Calculated properties

regular O atom (as a self-trapping site) near the interface of amorphous HfO2 on amorphous SiO2, d = 1.1 Å from interface 1 into a-HfO₂, local coordination 2 × Hf
functional: hybrid DFT (HSE06)
remark: one site in one model; a metastable level; the glass itself may hold the carrier; this method missed its lab check; includes rebonding
unrelaxed trap level (+2 → +1, initial-state geometry) above the valence band top of amorphous HfO₂: 4.95 eV
lattice relaxation energy following the vertical +2 → +1 transition: 4.38 eV
ΔQ between the relaxed geometries of charge states +2 and +1: 7.9 amu^½ Å